DFT results

Crystal; Symmetry; System; Method; Remark; Result
tetragonal C2NbTi; P4/mmm; -; DFT-PBEsol; -; "density of states within about 0.2 eV of the Fermi level 0.324 states/eV per atom; mean Fermi velocity 6.338 10⁵ m/s"
tetragonal Ba2IrO6Ta; P4/mmm; -; TPSS; -; density of states within about 0.2 eV of the Fermi level 0.165 states/eV per atom
YNi2B2Si; I4/mmm; -; rSCAN; -; density of states within about 0.2 eV of the Fermi level 0.312 states/eV per atom
TiMoCN; P3m1; on the lattice of ZrMoCN; WC; -; "density of states within about 0.2 eV of the Fermi level 0.927 states/eV per atom; mean Fermi velocity 2.360 10⁵ m/s"
trigonal CrN2Zr; P-3m1; -; WC; not the ground state; "density of states within about 0.2 eV of the Fermi level 0.342 states/eV per atom; mean Fermi velocity 3.408 10⁵ m/s; spin polarisation near the Fermi level 46.58 %; largest spin moment on one atom 2.260 μB"
orthorhombic Ga; Cmce; under biaxial strain of -0.5% in the (100) plane; DFT-PBEsol; -; "density of states within about 0.2 eV of the Fermi level 0.225 states/eV per atom; mean Fermi velocity 7.914 10⁵ m/s"
rhombohedral ordered Ge0.875Si0.125; R3; [0001], [1-100] shear strain component = +0.75%; GFN1-xTB (tight binding); -; "density of states within about 0.2 eV of the Fermi level 0.143 states/eV per atom; energy relative to the unstrained cell 0.153 meV/atom; shear stress 0.297 GPa"
Mn2PdZn; P4/mmm; +2.4% biaxial strain in the (001) plane; AM05; not the ground state; "density of states within about 0.2 eV of the Fermi level 0.669 states/eV per atom; mean Fermi velocity 4.183 10⁵ m/s; spin polarisation near the Fermi level -42.69 %; largest spin moment on one atom 3.629 μB"
MnP-type PtSi; -; [100], [001] shear strain component = +1.2%; DFT-PBEsol; -; "density of states within about 0.2 eV of the Fermi level 0.225 states/eV per atom; energy relative to the unstrained cell 0.638 meV/atom; shear stress 1.167 GPa"
orthorhombic MnS2; Pnnm; -; DFT-PBEsol; "not the ground state; doubtful"; "density of states within about 0.2 eV of the Fermi level 0.307 states/eV per atom; spin polarisation near the Fermi level -15.11 %"
trigonal FNa2; P-3m1; -; DFT-PBEsol; -; "density of states within about 0.2 eV of the Fermi level 0.163 states/eV per atom; mean Fermi velocity 8.101 10⁵ m/s"
cubic CdIrLi2; F-43m; -; DFT-r2SCAN; -; "density of states within about 0.2 eV of the Fermi level 0.321 states/eV per atom; mean Fermi velocity 5.739 10⁵ m/s"